Compound; Symmetry; System; Functional; Remark; Formation energy [eV per atom]
TiSnS₂Se₂; Pm, No. 6; -; PBE+D3(BJ); -; -0.8
ScSnGeSbSe5; P3m1; -; LDA; doubtful: it includes the strain energy of another functional's geometry; -0.6
TaVO5; Pmc21; -; PBE; -; -2.5
MoSSe; P6₃mc, No. 186; two-dimensional (2D) nanosheet, 1 layer; SevenNet-l3i5+D3(BJ) (machine-learned potential); -; -0.7